DFT results

Crystal & Symmetry & Theory & Computed smallest direct gap [eV] \\
\hline
RbAgTe & P4/nmm & r²SCAN+D3(BJ) & 1.236 \\